Calculated properties

Crystal, Symmetry, Case, Method, Remark, Calculated electronic band gap [eV], lab value
Al5Co4Pd, "P4/mmm, no. 123", "(110) slab, 7.9 Å film", HISS, -, 0.0, -
Al3As2P, "Cmc21, no. 36", "(010) slab, 10.3 Å film", hybrid DFT (HSE06), -, 2.3, -
Hf2IrPd, "Cmcm, no. 63", "(010) slab, 9.6 Å film", r2SCAN+SOC, -, 0.0, -
ordered CsNa0.5Li0.5Se, "P-4m2, no. 115", -, hybrid DFT (HSE06), -, 3.4, -
Ru4V3Zn, "R-3m, no. 166", -, HISS, -, 0.0, -
AsSe5Y6, "C2/m, no. 12", "(010) slab, 12.1 Å film", hybrid DFT (HSE06), -, 0.0, -
Au8Ag3Al2, Cmmm, "(010) surface, 14.9 Å film", r2SCAN+SOC, -, 0.0, -
AuCl4K5, "C2/m, no. 12", "(110) slab, 12.6 Å film", hybrid DFT (HSE06), -, 4.0, -
Al16CuRhRu6, "C2/m, no. 12", -, DFT (r2SCAN), -, 0.0, -
Ca4Ag2BiSbS8, C2/m, -, hybrid DFT (HSE06), -, 1.9, -
Ag3Cu7, Pmmm, "(110) surface, 6.1 Å film", hybrid DFT (HSE06), -, 0.0, -
Ti4CrWGa4, P4/m, -, TM, -, 0.0, -
GeNiTa2, "P21/m, no. 11", -, hybrid DFT (HSE06), -, 0.0, -
GaNV6, "R-3, no. 148", -, EV93, -, 0.0, -
CaCuGa2Pt, "P4/nmm, no. 129", -, hybrid DFT (HSE06), -, 0.0, -
AgGaP2S6, C2, -, rVV10, -, 0.7, -
Pb5S2I6, C2/m, -, HSE12s, -, 2.4, "optical gap = 2.0 eV (single crystal, 298 K, approximate value, reflectance)"
Pt5Sn, C2/m, "(100) surface, 16.7 Å film", hybrid DFT (HSE06), -, 0.0, -
trigonal Cl6InNa3, -, "(0001) slab, 18.5 Å film", GW (G0W0 from PBE), -, 6.9, -
IrMnSnTi, "F-43m, no. 216", "(110) slab, 4.4 Å film", hybrid DFT (HSE06), doubtful, 0.0, -
Au3Ge2, "P-1, no. 2", "(110) slab, 8.9 Å film", hybrid DFT (HSE06), -, 0.0, -
ordered Ca2AgIn0.5Ga0.5, "R-3m, no. 166", "(11-20) slab, 10.4 Å film", hybrid DFT (HSE06), -, 0.0, -
Au3La2Pd2, "C2/m, no. 12", "(001) slab, 13.4 Å film", HSEsol, -, 0.0, -
SiTa3, "I-4, no. 82", "(100) slab, 10.2 Å film", optB88-vdW, -, 0.0, "bulk SiTa3 (A15, Pm-3n): band gap = 0 eV (a metal, no gap)"